We ran PBEsol+SOC on a (10-11)-oriented film of In₂Ti₃ (~8 Å thick ({411} of the parent cubic lattice)) and found that its net magnetic moment μ is 0.25 μB per atom.
When the neutral N vacancy (VN) (next to 3 Sc and 3 Y) in N₂ScY [P-3m1, #164] (48-atom supercell, referenced to the pure elements) is calculated with PBEsol, the defect formation energy is 3.23 eV.
When the (0001) surface of ScAl2Si2 [P-3m1] (12.3 Å film) is calculated with LDA, the surface energy γ is 1.12 J/m^2.
We ran r2SCAN on a neutral Mg antisite on the Zn site (MgZn) in AlMg₆Zn [P3m1, #156] (periodic cell with 72 atoms) and found that its density of states within about 0.4 eV of the Fermi energy is 0.370 states/eV per atom.
We ran r2SCAN on In₂IrMg₄Pd [P-6m2, #187] and found that its unit-cell parameter a is 4.633 Å, its unit-cell parameter c is 8.393 Å, its ρ_calc is 6.657 g cm⁻³, its mean nearest-neighbor separation is 2.713 Å and its shortest nearest-neighbor distance is 2.675 Å.
When a (010)-oriented surface of Ba₃I₂Si [Fddd, #70] (3.5 Å thick layer) is calculated with PBEsol, the ionization energy is 2.56 eV.
When a (101)-oriented surface of rutile molybdenum dioxide [P4₂/mnm, #136] (5.2 Å thick layer) is calculated with LDA (remark: doubtful: it includes the strain energy of another functional's geometry), the surface energy γ is 0.82 J/m^2.
When CaTl2PbBr6 [R3] is calculated with PBEsol (remark: doubtful), the directionally averaged hole effective mass (harmonic mean) is 2.039 m₀.
We ran LAK on the neutral W vacancy (VW) in TiW₂ [Fd-3m, #227] (periodic cell with 24 atoms) and found that its density of states within about 0.4 eV of the Fermi energy is 0.687 states/eV per atom.
When a (110)-oriented surface of B₂CoFe₂Pt [Fmm2, #42] (5.5 Å thick layer) is calculated with r2SCAN, the net magnetic moment μ is 1.13 μB per atom.
When a (100)-oriented surface of AuLaN [P4/nmm, #129] (3.6 Å thick layer) is calculated with TM (remark: doubtful: it includes the strain energy of another functional's geometry), the surface energy γ is 1.24 J/m^2.
When the neutral O vacancy (VO) (site 2 of 8) in CdGeO₄Zn [Cm, #8] (periodic cell with 28 atoms) is calculated with SG4, the calculated largest eigenvalue gap in the neighborhood of the Fermi level is 1.418 eV and the calculated energy separation between the highest filled and lowest empty states is 1.418 eV.
We ran PET-MAD-S 1.6 (machine-learned potential) on Mo₁₁V [Immm, #71] and found that its minimum optical phonon frequency ω_min at the Γ point (imaginary modes negative) is 119.7 cm-1.
We ran HISS on Cl₄Cs₂F₂Mn [I4/mmm, #139] and found that its calculated bandgap energy is 2.44 eV.
We ran HISS on Mo substituting for In in CuInTe2 [I-42d] (1 in 8) and found that its calculated largest eigenvalue gap in the neighborhood of the Fermi level is 1.323 eV, its calculated energy separation between the highest filled and lowest empty states is 1.323 eV, its M_tot per cell is 1 μB and its maximum site-projected spin moment is 0.885 μB. When undoped CuInTe2 (chalcopyrite, I-42d) is measured, the band gap is 0.95 eV (298 K).
When Bi₂Hf₂PdRu [I-42d, #122] is calculated with r2SCAN, the electron band mass is 0.15 m₀.
We ran r2SCAN on a sheet of HfTiTe4 [P2/m] (2 layers) and found that its work function φ is 4.95 eV.
When a (11-20)-oriented surface of InNZr₂ [R-3m, #166] (4.9 Å thick layer) is calculated with HSE12s, the calculated bandgap energy is 0.00 eV.
When europium(II) chloride [Pnma, #62] is calculated with PBEsol, the net magnetic moment μ is 2.33 μB per atom.
We ran r2SCAN on AlGa₃N₂P₂ [R3m, #160] and found that its mean atomic volume is 15.6 Å³ per atom.
When a (110)-oriented surface of copper molybdate [Cmcm, #63] (9.6 Å thick layer) is calculated with HISS, the ionization energy is 6.58 eV.
When the neutral Cr vacancy (VCr) in Cr₂FeKO₈ [C2/m, #12] (36-atom supercell, referenced to the pure elements) is calculated with HSE06 (remark: not the ground state; doubtful: the cell isn't fully relaxed), the defect formation energy is 9.04 eV.
When AgSr₂ [C2/m, #12] is calculated with BEEF-vdW, the density of states within about 0.4 eV of the Fermi energy is 0.861 states/eV per atom.
When Bi on the Hg site (BiHg) in AgCuHgSe₄Si [I-4, #82] (1 of 4 replaced) is calculated with BEEF-vdW (remark: doubtful: it includes the strain energy of another functional's geometry), the energy of substitution is 0.20 eV.